Simulation summary

1. Ca4GeSe5(110) (No. 79), outermost layer a half layer of GeSe, subsurface CaSe: r2SCAN+rVV10 surface formation energy 0.67 J/m²
2. CeOs4B4(100) (No. 86), outermost layer B, subsurface B and Os: r²SCAN surface formation energy 2.66 J/m²
3. MoSbOF9 (P21/c), (10-2) surface, ending in F over F: r2SCAN+rVV10 surface formation energy 0.13 J/m²
4. CuAl2AsSe2(100) (No. 119), outermost layer CuAl2AsSe2, subsurface CuAl2AsSe2: r²SCAN surface formation energy 0.67 J/m²
5. Li2PtSb(110) (No. 216), outermost layer Li2PtSb, subsurface Li2PtSb: r²SCAN surface formation energy 0.73 J/m²
6. Ca2FePtO6 (P21/c), (010) surface, ending in 2 O over Ca: r²SCAN surface formation energy 1.21 J/m²
7. Sr3Ga3Al(010) (No. 12), outermost layer Sr3Ga3Al, subsurface Sr3Ga3Al: r²SCAN surface formation energy 0.81 J/m²
8. ZnScInSe3 (Cmcm), (011) surface, ending in Zn over 2 Se: r2SCAN+rVV10 surface formation energy 0.50 J/m²